Simulation summary

We ran r2SCAN+rVV10 on LaBiS$_3$ (P2$_1$/m) (for T = 300 K) and found that its lattice thermal conductivity along the a axis within a single 100 nm grain is 1.0 W/(m·K), its single-grain lattice thermal conductivity κ$_l$ (b axis, 100 nm grain) is 2.1 W/(m·K) and its c-axis lattice thermal conductivity of a single 100 nm grain is 1.4 W/(m·K).
We ran r2SCAN on HoMoO4F (P21/c) and found that its average on-site IFC (Ho) is 224 N/m, its average on-site IFC (Mo) is 945 N/m, its average on-site IFC (O) is 266 N/m and its average on-site IFC (F) is 108 N/m.
When C49 HfSi2 (Cmcm) is calculated with r2SCAN, the mean CLTE (100 K) is 4.4 ppm/°C, the mean CLTE (200 K) is 7.5 ppm/°C, the mean CLTE (300 K) is 8.7 ppm/°C, the mean CLTE (400 K) is 9.2 ppm/°C, the mean CLTE (500 K) is 9.4 ppm/°C and the mean CLTE (700 K) is 9.7 ppm/°C. When it is measured, the linear thermal expansion coefficient is 8.6 10⁻⁶/K (298 K).
When hexagonal diamond Si (P63/mmc) is calculated with HSE06 with spin–orbit coupling, the relaxation-time-normalized electrical conductivity of the undoped crystal parallel to the a axis at 600 K is 0.00098 ×10¹⁸ per Ω m s, the relaxation-time-normalized electrical conductivity of the undoped crystal parallel to the a axis at 900 K is 0.042 ×10¹⁸ per Ω m s, the c-axis electrical conductivity per relaxation time σ/τ of the undoped material at 600 K is 0.00033 ×10¹⁸ per Ω m s and the c-axis electrical conductivity per relaxation time σ/τ of the undoped material at 900 K is 0.015 ×10¹⁸ per Ω m s.
When CaAl$_2$Se$_4$ (Cccm) is calculated with r2SCAN+rVV10, the enthalpy of formation is -1.40 eV atom⁻¹.
When hole carriers in rhombohedral perovskite lanthanum aluminium oxide is calculated with HSE06 with spin–orbit coupling, the Seebeck coefficient S at T = 300 K and doping concentration 1e+18 cm⁻³ is 732 μV K⁻¹, the Seebeck coefficient S at T = 300 K and doping concentration 1e+19 cm⁻³ is 534 μV K⁻¹, the Seebeck coefficient S at T = 300 K and doping concentration 1e+20 cm⁻³ is 338 μV K⁻¹ and the Seebeck coefficient S at T = 300 K and doping concentration 1e+21 cm⁻³ is 161 μV K⁻¹.
We ran r2SCAN+rVV10 on Ca(ClO2)2 (Ccce) (at 300 K) and found that its frequency ω at which the normalized cumulative κ$_L$ of 100 nm grains reaches 50% is 80 cm-1 and its frequency ω at which the normalized cumulative κ$_L$ of 100 nm grains reaches 90% is 209 cm-1.
We ran r2SCAN with spin–orbit coupling on Cu$_2$HfTe$_3$ (C2/m) (remark: The undoped crystal's own electrons and holes change the coefficient by 10 μV/K or more up to 10¹⁹ per cm³ at 300 K, up to 10¹⁹ at 600 K and up to 10²⁰ at 900 K, and the second set's often at heavier doping and lower temperature too. Those values, of which some even have their sign reversed, hang on the gap, and on giving electrons and holes the same relaxation time. r2SCAN usually makes a gap too narrow. HSE06 gives these bands a gap of 0.41 eV) and found that its intrinsic conductivity normalised by the scattering time τ along the axis of highest σ at 300 K is 0.57 ×10¹⁸ per Ω m s, its intrinsic conductivity normalised by the scattering time τ along the axis of highest σ at 600 K is 3.7 ×10¹⁸ per Ω m s, its intrinsic conductivity normalised by the scattering time τ along the axis of highest σ at 900 K is 8.4 ×10¹⁸ per Ω m s, its second-highest principal conductivity over scattering time at 300 K without doping is 0.11 ×10¹⁸ per Ω m s, its second-highest principal conductivity over scattering time at 600 K without doping is 0.73 ×10¹⁸ per Ω m s and its second-highest principal conductivity over scattering time at 900 K without doping is 1.7 ×10¹⁸ per Ω m s.